Simulation summary

Compound & System & Method & Remark & Result \\
\hline
bare GaP(110) surface & neutral Se atom on P's site, slab model with a 1.25 nm² lateral cell & r2SCAN+rVV10 & - & average Se–host bond length in the topmost atomic layer 2.48 angstrom; d_mean of the Se–host bonds, Se in the 2nd atomic layer 2.52 angstrom; average bond length between Se in the third atomic layer and its host neighbors 2.54 angstrom; average selenium–host bond distance in the fourth atomic layer 2.52 angstrom; mean Se-host bond distance (Se in the 6th atomic layer) 2.52 angstrom \\
H-passivated InP(001) with a 2×2 reconstruction & neutral Se atom on P's site, 1 H/dimer, cell area 1.39 nm² & r2SCAN+rVV10 & the dopant has lost some of that site's bonds & mean length of the Se atom's bonds to the host (in the top atomic layer (a threefold site next to one anion)) 2.61 Å \\